Computed values

Compound; Space group; System; Method; Remark; Result
individual Nb atom on the (110) surface of Cu; -; -; transition-state theory on RPBE with r²SCAN+rVV10's prefactor; "the same calculation in r2SCAN+rVV10 missed its lab check on barriers; the adatom is metastable, as it's lower once it enters or rearranges the surface; functionals disagree on its spin; the prefactor is assumed, and may be tenfold off"; "rate per path of exchange with a surface atom (25 °C) 2.8e+10 s⁻¹; rate per path of exchange with a surface atom (100 °C) 6.5e+10 s⁻¹"
Ni3Si; No. 221; vacancy-mediated Ca diffusion, on Ni's site, paired with a vacancy of Ni; r²SCAN; in the lowest pair an atom of Si has filled the Ni vacancy and left its own site empty; "Bader charge of Ca (in the lowest state) 1.18 e; magnetic moment of Ca (in the lowest state) 0 μB; relaxation volume (in the lowest state) 8.8 Å³; shortest Ca-Ni distance (in the lowest state) 2.44 Å; shortest Ca-Si distance (in the lowest state) 2.96 Å"
Ge(100)-(2×1), with one F on each dimer atom; -; etch step (*Ge)2(*GeF)GeF + H(g) → (*Ge)2GeHF + *GeF• (H• breaking the Ge-Ge dimer bond), 1.28 nm² cell; r²SCAN+rVV10; its k-points omit Γ, so the gap may be too wide; "highest occupied level of the slab (before the step, relative to vacuum) -7.30 eV; lowest unoccupied level of the slab (before the step, relative to vacuum) -5.94 eV"
amorphous In-Zn oxide (In:Zn = 1:5); -; O atom (of those within 4 Å) whose 1s level changes most at an O vacancy (charge 0); r²SCAN with half a core hole; "such values missed their lab check; a learned potential made the glass; some sites may ionize in a larger cell; some sites include a lasting rearrangement of the glass"; "centroid of the O K-edge absorption (over 528 to 548 eV, with 1 eV broadening, calibrated to ZnO's measured peak, mean over 24 sites) 538.59 eV; centroid of the O K-edge absorption (over 528 to 548 eV, with 1 eV broadening, calibrated to ZnO's measured peak, lowest of 24 sites) 538.09 eV; centroid of the O K-edge absorption (over 528 to 548 eV, with 1 eV broadening, calibrated to ZnO's measured peak, highest of 24 sites) 539.04 eV; scatter (1σ) of the centroid of the O K-edge absorption (over 24 sites) 0.26 eV; centroid of the O K-edge absorption (over 528 to 548 eV, with 1 eV broadening, calibrated to ZnO's measured peak, mean over the 9 sites where it's bonded to 1 In and 3 Zn) 538.55 eV; centroid of the O K-edge absorption (over 528 to 548 eV, with 1 eV broadening, calibrated to ZnO's measured peak, mean over the 8 sites where it's bonded to 4 Zn) 538.72 eV"
gas-phase dissociative ionization e⁻ + Ti(NMe2)(OH)3 → Ti(OH)3 + NMe2⁺ (rearranged) + 2 e⁻; -; -; B2GP-PLYP-D3(BJ)//ωB97X-D3(BJ); not checked against measurements; thermochemical threshold energy at 0 K 8.87 eV
cubic SrTiO3 (Pm-3m) with Ta on 12.5% of the Ti sites (2.1×10²¹ cm⁻³); -; periodic array of neutral dopants, at the undoped r2SCAN lattice, no spin-orbit coupling; HSE06 on r²SCAN geometries; "this method missed its lab check; forms that distort the whole host were lower"; "optical effective mass (undoped host with as many electrons in rigid bands) 0.729 m_e; unscreened plasma energy (undoped host with as many electrons in rigid bands) 1.99 eV"
one Ru atom on defect-free freestanding single-layer 1T-PtSe2; -; -; rev-vdW-DF2 on r²SCAN+rVV10 geometries; "the same calculation in r2SCAN+rVV10 missed its lab check; may not be converged; at its deepest site the atom has taken the place of one Pt, which it pushed off"; binding energy (at its deepest site, against the free atom, positive if bound) 4.54 eV
wurtzite GaN; P63mc; Ca on Ga's site next to P on N's site, net spin 0 μB at charge +3 and 1 μB at charge +2, in a metastable form at charge +3; HISS; "it has rearranged away from the named sites; one charge is never the lowest (negative U); the same atoms are lower as another defect; such values missed their lab check"; "vertical emission energy if radiative (electron capture at charge +3) 3.00 eV; vertical photoionization energy (hole release from charge +3) 1.06 eV"
bare InP (110) substrate; -; "F atom (bonded to P of the surface; one of 2 alike) of reacted NF3 (split into N (on In and P), 2 × F (on P) and F (on In)), coverage 0.68 per nm²"; PBEsol ΔSCF on r²SCAN+rVV10 geometries; "its lab check passed, but had no case like this; other products may be lower"; core-level F 1s binding energy (from the vacuum level of the adsorbate-free surface, calibrated to one measured line) 690.87 eV
a-SiO2 with 4.1 OH/nm²; -; "etch step (*O)SiF3 + HF(g) → *OH + SiF4(g) (HF breaking the last Si-O back bond; once the site has reacted with 2 HF), at a site where one Si atom starts bonded to F at 1.56, F at 1.57, F at 1.57, O at 1.60 Å, 1.45 nm² cell"; transition-state theory on r²SCAN+rVV10; "this method missed its lab check on barriers; a lower path may exist; one patch of a glass that a learned potential made; one site of one small amorphous model; the surface is metastable, as it has a lower form"; "log10 of the rate constant of crossing the barrier in s⁻¹ (from the adsorbed state, 25 °C) -8.9; log10 of the rate constant of crossing the barrier in s⁻¹ (from the adsorbed state, 250 °C) 0.1; log10 of the rate constant of crossing the barrier in s⁻¹ (from the adsorbed state, 600 °C) 4.9"
ordered ZnSe0.25S0.75; No. 215; B interstitial defect (B_i), an ordered alloy, with the pure elements as reservoirs; r²SCAN with HSE06 band edges; "a lower state may be missing; not checked against measurements"; "formation energy with Fermi level in mid gap 3.83 eV; most stable charge with Fermi level in mid gap 1 e"
gaseous MnCp(CO)(NCMe); -; name: (acetonitrile)(carbonyl)(cyclopentadienyl)manganese; G0W0@ωB97X-D3(BJ)//ωB97X-D3(BJ); "not checked against measurements; a ground state's spin is unsure"; "binding energy of occupied level 1 (counted from the highest, with levels of like energy grouped) 5.8 eV; binding energy of occupied level 2 (counted from the highest, with levels of like energy grouped) 6.3 eV; binding energy of occupied level 3 (counted from the highest, with levels of like energy grouped) 7.1 eV; binding energy of occupied level 4 (counted from the highest, with levels of like energy grouped) 7.4 eV; binding energy of occupied level 5 (counted from the highest, with levels of like energy grouped) 8.5 eV; binding energy of occupied level 6 (counted from the highest, with levels of like energy grouped) 8.6 eV"